First-principles data

alpha-tin(II) sulfide, Pd-for-Sn substitution, 1 in 16; r²SCAN; calculated energy separation between the highest filled and lowest empty states: 0.380 eV
AlIn₅PSb₅ (No. 1); SCAN+rVV10; calculated energy separation between the highest filled and lowest empty states: 0.000 eV
chalcopyrite zinc silicon diarsenide, Nb-for-Zn substitution, 6.25% Nb; HISS; calculated energy separation between the highest filled and lowest empty states: 0.799 eV; total spin moment ms of the cell: 1 Bohr magnetons; largest local magnetic moment (spin contribution): 0.692 Bohr magnetons
RuLa₂NaO₆ (No. 14), Ba-for-La substitution, 1 in 8; HSE (remark: not the ground state); calculated energy separation between the highest filled and lowest empty states: 1.111 eV; total spin moment ms of the cell: 11 Bohr magnetons; largest local magnetic moment (spin contribution): 1.832 Bohr magnetons
SnPbS2 (Pmmm), Cl substituting for S (next to 2 Pb and 4 Sn), 1 in 12; vdW-DF-cx; calculated energy separation between the highest filled and lowest empty states: 0.000 eV
AlGa₃In₄Sb₈ (No. 8), neutral In on the Ga site (site 2 of 3), 32-atom cell; rMS-RPBEl; calculated energy separation between the highest filled and lowest empty states: 0.000 eV
AlIn₇P₂As₆ (No. 25), Sb-for-P substitution (next to 4 In), 1 in 4; GGA-PBEsol; calculated energy separation between the highest filled and lowest empty states: 0.000 eV
Na₂B₂Se₇ (No. 2), neutral B-site vacancy, 44-atom cell; GGA-PBEsol; calculated energy separation between the highest filled and lowest empty states: 0.160 eV
α-trizinc divanadate, Cu-for-Zn substitution (site 1 of 2), 1 in 6; GGA-PBEsol; calculated energy separation between the highest filled and lowest empty states: 0.756 eV
Pb4SSe3 (Pmm2), In substituting for Pb (site 3 of 3), 6.25% In; rVV10; calculated energy separation between the highest filled and lowest empty states: 0.000 eV
SnGe₅ (No. 186), B-for-Ge substitution (site 3 of 5), 1 in 40; GGA-PBEsol; calculated energy separation between the highest filled and lowest empty states: 0.000 eV
NaNiAsO4 (R-3), Mo substituting for As, 1 in 6; HISS; calculated energy separation between the highest filled and lowest empty states: 2.962 eV; total spin moment ms of the cell: 11 Bohr magnetons; largest local magnetic moment (spin contribution): 1.775 Bohr magnetons